Computed values

[HSE06-D3(BJ)//r2SCAN+rVV10] hydroxylated α-cristobalite SiO2(101) (single silanols, 4.9 OH/nm²), reaction Al-O-H* + SiH(NMe2)3 → Al-O-SiH(NMe2)2* + HNMe2 (next cycle's ligand exchange; following O-H* + AlMe3 → O-AlMe2* + CH4 and then O-AlMe2* + H2O → O-AlMe(OH)* + CH4 and then O-AlMe(OH)* + H2O → O-Al(OH)2* + CH4; the grafted Al is bonded to one O and one OH of the surface), in-plane supercell area of 1.63 nm² (remark: r2SCAN+rVV10 missed its lab check on barriers; the saddle covers only part of the step; the starting surface has a lower form): activation energy from the adsorbed state = 0.91 eV, energy of the activated complex with the isolated reactants taken as zero = -0.21 eV, reverse barrier from the adsorbed products = 1.15 eV, overall ΔE‡ including the desorption step (greatest rise from any state to any that follows it) = 0.91 eV
[r2SCAN+rVV10] Ge(110):F with one F per top Ge, etch step (*Ge)(*GeF)GeF2 + F(g) → (*GeF)GeF3 + *Ge• (F• breaking the Ge-Ge back bond; once the site has reacted with 1 F2), surface area of 1.36 nm² per cell (remark: this method missed its lab check on barriers; no saddle was found; semilocal DFT tends to lower or remove radicals' barriers): activation barrier relative to the initial state = 0.00 eV